Calculated properties

rev-vdW-DF2 run on dissociation of adsorbed CCHCCHO into adsorbed CCHCCO and H on Ru(10-15) (remark: not checked against measurements) finished: ΔE of reaction with adsorbates at infinite separation = 0.12 eV
RPBE//rev-vdW-DF2 run on dissociation of adsorbed CHC(CF3)O into adsorbed CC(CF3)O and H on Ir(111) (remark: not checked against measurements) finished: ΔE of reaction with adsorbates at infinite separation = 0.34 eV
rev-vdW-DF2 run on the reaction SiH3OC(CH3)(CHC(CH3)(O))* → acac* + SiH3* on Mo(110), acac: acetylacetonate (remark: not checked against measurements; a lower, chelated state may have been missed) finished: ΔE of reaction with adsorbates at infinite separation = -0.66 eV
rev-vdW-DF2//r2SCAN+rVV10 run on amorphous Si3N4 surface with 4.3 F atoms and 4.3 NH groups per nm², reaction F* + RuO4 → RuO4F* (bound by one of its O in the place of that F), 1.16 nm² cell (remark: not checked against measurements; its edge-sharing tetrahedra may be unusually reactive; one patch of a glass that a learned potential made; the slab has a lower form) finished: ΔEr for forming the adsorbed products from the non-interacting reactants = 0.92 eV
rev-vdW-DF2//r2SCAN+rVV10 run on W(110) with 0.9 Cl per nm² on its terrace, etch step *WO + *Cl → WOCl(g) (the W is an adatom, and takes Cl from the terrace), 1.13 nm² cell (remark: not checked against measurements) finished: ΔE to the adsorbed final state, prior to desorption = 0.91 eV, reaction energy to the most stable adsorbed product state found = -0.55 eV
r2SCAN+rVV10//rev-vdW-DF2 run on dissociation of adsorbed CH3CCH into adsorbed CH3CC and H on Co(0001) (remark: not checked against measurements) finished: ΔE of reaction with adsorbates at infinite separation = 0.29 eV
r2SCAN+rVV10//rev-vdW-DF2 run on elementary step Mo(HCl)(NH)Cl2* → Mo(NH)Cl2* + HCl* on the Mo/N termination of β-Mo2N(001) (remark: this method puts whole depositions too far uphill) finished: ΔE of reaction with adsorbates at infinite separation = -0.04 eV
rev-vdW-DF2 run on the reaction CH3O* → CH3* + O* on Rh(211) (remark: not checked against measurements) finished: ΔE of reaction with adsorbates at infinite separation = -0.27 eV
HSE06-D3(BJ)//r2SCAN+rVV10 run on methylated amorphous SiO2 (a model of SiOCH), with 2.8 Si-CH3 and 1.4 OH per nm², carrying the product of O-H* + Ru(EtCp)2 → O-Ru(EtCp)* + EtCpH, reaction Ru(EtCp)* + H2 → RuH* + EtCpH, 1.45 nm² cell (remark: not checked against measurements; one patch of a glass that a learned potential made; the precursor's own reaction is doubtful; the slab may have a lower form) finished: ΔEr for forming the adsorbed products from the non-interacting reactants = 1.28 eV, overall energy change of reaction from isolated reactants to isolated products = 3.05 eV, ΔEr for non-interacting reactants going to non-interacting products, with the surface annealed = 2.93 eV, product desorption energy = 1.77 eV
r2SCAN+rVV10//rev-vdW-DF2 run on surface reaction SiCl3CH2CHCH2* → SiCl2CH2CHCH2* + Cl* on the Si-terminated IrSi(011) surface (axes b < a < c) (remark: not checked against measurements) finished: ΔE of reaction with adsorbates at infinite separation = -1.75 eV
rev-vdW-DF2 run on formation of cyclo[CH2CH2CH2CHCHCH]* and H* from cyclo[CH2CH2CH2CH2CHCH]* on the Si termination of tetragonal MoSi2(112) (remark: not checked against measurements) finished: ΔE of reaction with adsorbates at infinite separation = -0.17 eV
RPBE//rev-vdW-DF2 run on Ru(CH3)F4* → RuF4* + CH3* on Al-terminated RuAl(100) (remark: this method puts whole depositions too far uphill) finished: ΔE of reaction with adsorbates at infinite separation = -0.30 eV